{"compound": "parakeldyshite (Na2ZrSi2O7)", "method": "r2SCAN meta-GGA", "highest phonon frequency [cm-1]": 1138, "highest longitudinal phonon frequency at gamma [cm-1]": 1138, "mean phonon frequency [cm-1]": 427, "Debye temperature of the mean phonon frequency [K]": 820, "widest phonon gap [cm-1]": 133, "zero point energy [meV/atom]": 79.5}
{"compound": "Ca3InAs2N", "space_group": "Immm", "method": "r2SCAN meta-GGA", "remark": "has imaginary modes; may be too low, without LO-TO splitting", "highest phonon frequency [cm-1]": 550}